DFT results

According to HSE06, a carbon–silicon defect pair (C_O–Si_Hf) in polar orthorhombic hafnium dioxide [Pca2_1, orthorhombic] (charge -1, spin 1/2, on the O site with 4 Hf at a mean 2.18 Å, about C1 symmetry, nucleus: O with 3 Hf at 2.03 to 2.10 Å, 2.48 Å from the atom with the most spin) (remark: this charge is never the stable one; the electron may be partly the host's own) has a ¹⁷O Fermi contact term of -42.5 MHz, a uniaxial hyperfine constant b of the oxygen-17 nucleus (A∥ = a + 2b) of -10.1 MHz, an oxygen-17 quadrupole coupling constant (QCC) of -0.76 MHz, an asymmetry of the EFG tensor of 0.65, a spin density integrated over the atom's Voronoi cell of 0.068 electrons and a Ns↑ − Ns↓ in the atom's PAW sphere of 0.005 electrons. According to DD-PBE0 on HSE06 geometries, Mg on Al's site next to interstitial Cu in alpha-Al2O3 [R-3c] (charge +1, spin 1/2, about C1 symmetry, nucleus: O with 4 Al at 1.90 to 2.08 Å and 1 Cu at 2.09 Å, 2.09 Å from the atom with the most spin) has a ¹⁷O Fermi contact term of 4.16 MHz, a uniaxial hyperfine constant b of the oxygen-17 nucleus (A∥ = a + 2b) of -0.63 MHz, an oxygen-17 quadrupole coupling constant (QCC) of 2.11 MHz and a spin density integrated over the atom's Voronoi cell of -0.005 electrons. At the PBEsol on HSE06 geometries level, cobalt at the zirconium position in monoclinic zirconium oxide (charge 0, spin 5/2, about C1 symmetry, nucleus: O with 1 Co at 2.14 Å and 2 Zr at 2.26 to 2.29 Å, 2.14 Å from the atom with the most spin) shows a ¹⁷O Fermi contact term of -13.4 MHz, a uniaxial hyperfine constant b of the oxygen-17 nucleus (A∥ = a + 2b) of -11.3 MHz, an oxygen-17 quadrupole coupling constant (QCC) of -5.37 MHz and a spin density integrated over the atom's Voronoi cell of 0.619 electrons. According to PBEsol on HSE06 geometries, an aluminum–tungsten defect pair (Al_Zr–W_Hf) in ordered Hf0.5Zr0.5O2 [Pc, monoclinic] (polar orthorhombic phase, Hf and Zr in alternate (001) planes, charge -1, spin 1, about C1 symmetry, nucleus: O with 1 W at 2.03 Å, 1 Hf at 2.12 Å and 1 Zr at 2.16 Å, 2.03 Å from the atom with the most spin) has a ¹⁷O Fermi contact term of 2.90 MHz, a uniaxial hyperfine constant b of the oxygen-17 nucleus (A∥ = a + 2b) of 2.16 MHz, an oxygen-17 quadrupole coupling constant (QCC) of 2.44 MHz and a spin density integrated over the atom's Voronoi cell of 0.083 electrons.